Simulation summary

Compound & System & Theory & Remark & Reactive chemisorption energy, gas-phase reference (negative = exothermic) [eV] \\
\hline
WF6 adsorbed on dried amorphous SiO2, with strained, exposed Si and 1.4 free OH per nm² & coverage 0.69 per nm², reacted: split into WF5 (on O) and F (on Si), 1 W-F bond opened & HSE06-D3//r2SCAN+rVV10 & the same calculation in r2SCAN+rVV10 missed its lab check; one small patch, and a learned potential made the glass; the surface is metastable, as it has a lower form; other products may be lower & -3.74 \\
SOCl2 adsorbed on bare C54-TiSi2(001) & coverage 0.64 per nm², reacted: split into S (on Si and Ti), O (on Si and Ti) and 2 × Cl (on Ti), 1 S-O and 2 S-Cl bonds opened & optB88-vdW & not checked against measurements; the slab relaxes otherwise than in r2SCAN+rVV10; the thin slab distorts; the surface is metastable, as it has a lower form & -9.83 \\
CF3 on Si(100)(2×1) with a single OH and a single H on each dimer, the OH groups aligned on one side of the row & coverage 0.85 per nm², reacted: split into CF2 (on Si) and F (on Si), 1 C-F bond opened & rev-vdW-DF2//r2SCAN+rVV10 & not checked against measurements; other products may be lower & -2.21 \\
trifluoroacetylacetone (enol) adsorbed on hydroxylated monoclinic ZrO2(-111), with 4.5 bridging OH per nm² & coverage 0.75 per nm², reacted: split into C5H4O2F3 (on Zr) and H (on O), 1 O-H bond opened & HSE06-D3//r2SCAN+rVV10 & not checked against measurements; other products may be lower & -1.89 \\